Simulation summary

With DFT (PBEsol), we obtain for ordered Sc$_{0.6}$In$_{0.4}$N in C2/m a lowest optical phonon at the zone centre (negative if imaginary) of 114.1 cm⁻¹.

Calculations on a neutral O interstitial defect in ordered Ge$_{0.625}$Si$_{0.375}$ in P3m1 (Si-rich limit, 48-atom supercell) with rSCAN (remark: doubtful: it includes the strain energy of another functional's geometry) yield a formation energy of -2.11 eV.